[PBEsol] orthorhombic Co2Si (space group Pnma), randomly distributed Si vacancies, 6.2 per 100 lattice sites, i.e. 19% of the Si sublattice, ferromagnetic initialization (remark: not fully relaxed): d_min(Si–Si) = 2.83 Å, minimum Si–Co nearest-neighbor distance = 2.20 Å, d_min(Co–Co) = 2.24 Å